Computed values

In the lab, PrH3O3 (P63/m) shows a = 6.47, c = 3.76 Å (hexagonal) and a density of 4730 kg/m³ (hexagonal).
Q: What does PBE give for hexagonal PrH3O3?
A: The lattice constant a is 6.536 Å, the unit cell dimension c is 3.738 Å, the calculated density is 4.609 g/cm^3, the mean nearest-neighbour (NN) spacing is 1.197 Å and the min. internuclear distance is 0.974 Å.

Q: What does PBE+D3 give for the (100) surface of In3Ga2P5 [I-4m2] (8.2 Å film) (remark: doubtful: it includes the strain energy of another functional's geometry)?
A: The surface energy γ is 0.8 J m⁻².

Q: What does PBEsol give for ZnIn2TeSe3 [Cm, no. 8]?
A: The hole eff. mass (directional harmonic avg.) is 0.185 m_e and the ΔH_mix relative to ZnIn2Se4 (I-42m) and ZnIn2Te4 (I-42m) is 6.661 meV atom⁻¹.

Task: estimate the PBEsol result for RuNiSi2 [P21].
Answer: bulk modulus B0 232 GPa

Task: estimate the PBE result for NbNiSi [F-43m].
Answer: cell volume per atom 15 A^3/atom

In the lab, the (110) surface of InAs (F-43m) shows a surface energy of 0.43 J/m² (single crystal, (110) face, indentation).
Task: estimate the RPBE result for a (110)-oriented surface of cubic indium arsenide [F-43m, no. 216] (10.9 Å film) (remark: doubtful: it includes the strain energy of another functional's geometry).
Answer: surface energy γ 0.4 J m⁻²

Task: estimate the r2SCAN result for the O(N) defect in hafnium tungsten nitride (HfWN2) [P-6m2, no. 187] (1 in 18).
Answer: electronic density of states near the Fermi level (within about 0.4 eV) 0.363 states/eV per atom

Q: What does PBE give for Zr8CN7 [C2/m]?
A: The lattice constant a is 21.37 Å, the b is 3.259 Å, the unit cell dimension c is 5.649 Å and the lattice parameter β (conventional cell) is 95.06 deg.

Q: What does optB88-vdW give for NiCuAl [P3m1]?
A: The electronic density of states near the Fermi level (within about 0.4 eV) is 0.581 states/eV per atom.

Q: What does RPBE give for a (010)-oriented surface of Sn2GeSiO8 [Cmm2, no. 35] (9.6 Å film)?
A: The surface energy γ is 0.8 J m⁻².

Q: What does PBEsol give for ordered Al0.5Ga0.5P [P-4m2, no. 115] (remark: doubtful: it includes the strain energy of another functional's geometry)?
A: The ΔH_mix relative to AlP (F-43m) and GaP (F-43m) is 3.802 meV atom⁻¹.

Task: estimate the HSE06@PBE result for Si2GeN4 [P21/m, no. 11].
Answer: calculated largest energy gap near the Fermi level 5.264 eV and calculated HOMO-LUMO energy gap ΔEHL 5.264 eV

Q: What does PBE0 give for W2MoSi3Ge3 [C2, no. 5]?
A: The calculated bandgap is 0.8 eV.

Q: What does r2SCAN give for the Li(Na)^{×} defect in sodium lithium gold germanide (NaLiAu2Ge2) [Imm2, no. 44] (24-atom cell, from the pure elements) (remark: doubtful: it includes the strain energy of another functional's geometry)?
A: The formation enthalpy is -0.2 eV.

Q: What does PBEsol give for a (010)-oriented surface of Al2Cu intermetallic [Cmcm, no. 63] (5.8 Å film)?
A: The electronic density of states near the Fermi level (within about 0.2 eV) is 0.469 states/eV per atom.

Task: estimate the r2SCAN result for the V(Ru)^{×} defect in TiTaRu2 intermetallic [Fm-3m, no. 225] (32-atom cell) (remark: doubtful).
Answer: electronic density of states near the Fermi level (within about 0.4 eV) 0.582 states/eV per atom